First-principles data

1. reactant complex of the gas-phase oxidative addition Ru(CH3)Cp(CO) + HI → RuH(CH3)CpI(CO), singlet: PBE0-D3(BJ)//ωB97X-D3(BJ) (remark: not checked against measurements) ΔH_298 with respect to the isolated reactants -78.8 kJ/mol
2. surface reaction CH₂OH_ads → HCHO_ads + H_ads on single-crystal Ru(0001): harmonic transition-state theory on r²SCAN+rVV10//rev-vdW-DF2 (remark: the same calculation in rev-vdW-DF2 missed its lab check on barriers) base-10 logarithm of the forward reaction rate constant in s⁻¹ at 200 °C 6.9, base-10 logarithm of the forward reaction rate constant in s⁻¹ at 300 °C 8.0, base-10 logarithm of the forward reaction rate constant in s⁻¹ at 400 °C 8.8, log10 of the site-normalized backward rate constant in s⁻¹ at unit coverages, 300 °C 3.1
3. hexagonal Os (P6₃/mmc), O diffusing interstitially, at the highest saddle for diffusion along [001], O next to 3 Os: r2SCAN (remark: rough, from a coarse k-mesh) trace of the relaxation volume tensor 11.0 Å3
4. adsorption system of SiH₃(NiPr₂) on hydroxylated HfO₂(1̄11) (monoclinic phase), 2.3 terminal and 2.3 bridging OH nm^-2, coverage 0.76 per nm², intact: r²SCAN+rVV10 adsorbate net charge from Bader analysis 0.23 e, E_vac(after adsorption) − E_vac(before adsorption) -0.29 eV
5. elementary step MoCl₅* → MoCl₄* + Cl* on the Si termination of tetragonal MoSi₂(112) at 19.4 nm⁻² Mo precoverage, 1.24 nm² cell: RPBE//rev-vdW-DF2 (remark: the saddle has no imaginary mode on a rigid slab; the clean surface's value is doubtful; further bonds break past the saddle) change in apparent activation energy relative to the clean surface, both measured from the gas phase -4.09 eV
6. H interstitial in amorphous In-Ga-O (In:Ga = 1:1), 180-atom sample no. 3: HSE06 (relaxed in HSE06) (remark: a learned potential made the glass; the activation energy is too high, to judge by measurements) effective long-range hopping barrier with the deepest site as energy zero, charge +1 1.51 eV
7. the gas-phase dissociative ionization e⁻ + NiBr2 → NiBr + Br⁺ + 2 e⁻: B2GP-PLYP-D3(BJ)//ωB97X-D3(BJ) (remark: not checked against measurements) 0 K thermochemical threshold energy 14.30 eV
8. amorphous SiO₂ with 4.1 OH/nm², reaction O-H* + Ta(NtBu)(NMe2)3 → O-Ta(NtBu)(NMe2)2* + HNMe2 (Ta(NtBu)(NMe2)3 = (tert-butylimido)tris(dimethylamido)tantalum), 1.45 nm² cell: r²SCAN+rVV10 (remark: one patch of a glass that a learned potential made; the slab has a lower form) Ta-O distance of the bond formed in the reaction, in the product geometry 2.01 angstrom
9. aqueous-phase Ge–H bond breaking by the HF₂⁻ ion in GeH(GeH₃)F-H (a molecular model of germanium), 3 further explicit waters, etchant at 1 mol/L, direct path with no adduct: ωB97M-V/SMD//B3LYP-D4 (remark: this method missed its lab check) G_rel of the reactant complex (RC) at 25 °C, with the infinitely separated reactants set to zero 18.4 kJ/mol, Gibbs energy of the transition state relative to the separated reactants (Ge-F forms, Ge-O forms, Ge-H breaks and 2 H transfers, 25 °C) 121.6 kJ/mol, Gibbs free energy change from the separated reactants to the product complex at 25 °C -11.3 kJ/mol
10. antipolar orthorhombic (Pbca) ZrO2 with Ti on 18.8% of the cation sites, stress-free, one quasi-random Zr26Ti6O64 cell: PBEsol (remark: not checked against measurements) pseudocubic short-axis length 4.958 angstrom, intermediate pseudocubic lattice constant 5.022 angstrom, longest pseudocubic lattice constant 5.194 angstrom
11. the reaction SiH2OCH3* → CH3O* + SiH2* on Si-terminated NbSi2(10-12): harmonic transition-state theory on optB88-vdW//rev-vdW-DF2 (remark: the same calculation in rev-vdW-DF2 missed its lab check on barriers; the surface itself rearranges) base-10 logarithm of the forward reaction rate constant in s⁻¹ at 200 °C 10.9, base-10 logarithm of the forward reaction rate constant in s⁻¹ at 300 °C 11.3, base-10 logarithm of the forward reaction rate constant in s⁻¹ at 400 °C 11.6
12. β-Si₃N₄(0001) slab capped with 6.0 OH/nm² and 6.0 NH/nm², etch step (*N)SiF3 + HF(g) + H2O(g) → *NH + H2O(g) + SiF4(g) (HF breaking the last Si-N back bond, with H2O as the proton's relay; once the site has reacted with 2 HF), 1.50 nm² cell: r²SCAN+rVV10 (remark: the surface is metastable, as it has a lower form) final-state length of the newly formed N–H bond 1.02 angstrom
13. pristine mixed-dimer-terminated InP(001)-2×4, reaction PH2C(CH3)3(g) → PHC(CH3)3* + H* (dissociative adsorption; PHC(CH3)3 goes to the In atom and H to the P atom) at the two atoms of one dimer (bare In and bare P), 2.77 nm² cell: RPBE//r²SCAN+rVV10 (remark: not checked against measurements) adsorption energy prior to reaction, negative for binding -0.06 eV, energy of the product relative to the separated reactants -0.28 eV
14. Cl-atom loss on electron ionization of gaseous InH₂Cl (products: InH₂⁺ + Cl + 2 e⁻): CCSD(T)//ωB97X-D3(BJ) (remark: not checked against measurements) 0 K thermochemical threshold energy 10.87 eV
15. self-trapped holes (a peroxide at charge +2) in amorphous In-Ga-Zn oxide (In:Ga:Zn = 3:2:1), on atoms within a few Å of an O site at the top of the valence band, originally bonded to Zn at 1.89 Å, Zn at 1.95 Å, In at 2.00 Å: r2SCAN (remark: a learned potential made the glass; not checked against measurements, and a related check on crystals missed; a single hole may be bound too weakly; one site in one model; a lower form of another sort isn't counted; the holes would rather be in the valence band) (+1/0) donor level below the conduction band 1.68 eV, (+1/0) donor level above the valence band -0.27 eV
16. Si-Si bond hydrolysis (Si cluster model: Si(SiH₃)F₂-SiH₃, assisting ion: F⁻, solvent: water), 3 further explicit waters, etchant at 1 mol/L, associative path: DLPNO-CCSD(T)/CBS//B3LYP-D4 plus ωB97M-V/SMD solvation (remark: this method missed its lab check) G_rel of the reactant complex (RC) at 25 °C, with the infinitely separated reactants set to zero 29.5 kJ/mol, free energy of TS1 with respect to the isolated reactants at 25 °C (Si–O formation with 2 H transfers) 54.1 kJ/mol, Gibbs free energy of the first intermediate (adduct) relative to the separated reactants at 25 °C 16.9 kJ/mol, ΔG‡ of TS2 (Si–Si scission, 25 °C) measured from the separated reactants 68.1 kJ/mol, ΔG of the second intermediate vs. separated reactants (bond broken, new group bound to the center, 25 °C) 53.5 kJ/mol, Gibbs free energy change from the separated reactants to the product complex at 25 °C -97.2 kJ/mol
17. added oxygen atom in amorphous W₃₆Si₁₄N₅₀, in one cell, at the highest saddle of the easiest endless path, with nearby atoms Si 1.80, W 2.03, W 2.13 Å away, without zero-point energy: PBEsol on rescaled r²SCAN geometries (remark: not checked against measurements; for H in metallic glasses such barriers are mostly above the measured ones; a learned potential made the glass) permeation activation energy E_P per atom relative to O₂ gas in its triplet state -0.83 eV, diffusion activation energy 3.03 eV
18. amorphous multicomponent oxide with In, Ga and Zn cations in a mole ratio of 3:1:1, O atom (of a hydroxyl; neighbours In at 2.28 Å (which has 6 O), In at 2.30 Å (6 O), In at 2.31 Å (6 O); H at 0.977 Å; 0.98 Å from the defect) at interstitial H (charge +1; as a hydroxyl; nearest metals In at 2.6 Å, Zn at 2.7 Å, In at 2.7 Å, Ga at 2.7 Å and In at 2.8 Å): LAK with a full core hole on r²SCAN geometries (remark: such values missed their lab check; a learned potential made the glass) O K-edge XANES onset shift (same atom, with defect minus without) 1.73 eV, O K-edge absorption centroid shift relative to the same atom without the defect 0.72 eV
19. Mo(N(CH3)2)4 adsorbed on Mo(110) precovered with 11.4 H per nm², 1.75 nm² cell: RPBE//rev-vdW-DF2 (remark: the same calculation in rev-vdW-DF2 missed its lab check on clean surfaces; an adsorbed state may be short-lived) change in adsorption energy relative to the clean surface (positive = weaker binding) 0.90 eV
20. Pt (Fm-3m), V on Pt's site at the intrinsic stacking fault on (111): r2SCAN Bader charge of V at the site nearest the fault plane 1.48 e, shortest interatomic distance from V at the site adjacent to the fault plane (closest site) 2.729 angstrom, Bader charge of V far from the fault 1.48 e, V nearest-neighbour distance far from the fault plane 2.72 angstrom, ΔV_rel at a site remote from the fault plane -2.5 Å3
21. non-crystalline InGaZnO₄, Zn atom (bonded to 4 O; 2.54 Å from the defect) at interstitial H (charge +1; as a hydroxyl; nearest metals Ga at 2.5 Å, Zn at 2.5 Å, Zn at 2.5 Å, Zn at 2.6 Å and Ga at 3.0 Å): r2SCAN (remark: not checked against measurements; a learned potential made the glass; without the cell's charged background, about 0.2 eV higher per unit of positive charge; with the core hole its sign may differ) Zn 1s binding energy shift in the initial-state approximation, relative to the Zn mean in the pristine film 0.30 eV, initial-state Zn 1s core-level shift (CLS) from the same atom's binding energy in the pristine structure 0.38 eV
22. non-crystalline Ga₂O₃, Ga atom (bonded to 5 O; 3.86 Å from the defect) at an O vacancy (charge 0; the missing O was bonded to 3 Ga; nearest metals Ga at 1.6 Å, Ga at 1.6 Å, Ga at 1.9 Å, Ga at 3.4 Å and Ga at 3.5 Å): LAK on r²SCAN geometries (remark: such values missed their lab check; a learned potential made the glass) NQCC C_Q for Ga-71 25.3 MHz
23. AlN, Ge_N, charge 0, spin 1/2, about C1 symmetry, nucleus: Ge with 4 Al at 2.24 to 2.28 Å, part of the defect and with the most spin: DD-PBE0 on HSE06 geometries (remark: the isotropic part lacks core polarization) isotropic ⁷³Ge hyperfine constant 17.3 MHz, b(⁷³Ge) (hyperfine tensor with A∥ = a + 2b) -31.9 MHz
24. cubic Al (Fm3̄m), under a constant hydrostatic pressure of 4 GPa, in tension along [111], other stresses relaxed, stress and strain counted from the hydrostatic state: r2SCAN (remark: past the first instability in r2SCAN) min. phonon freq. (17.5% tensile strain, small-supercell q-points, excl. Γ acoustic modes, imaginary if < 0) -0.69 THz, min. phonon freq. (20% tensile strain, small-supercell q-points, excl. Γ acoustic modes, imaginary if < 0) -1.87 THz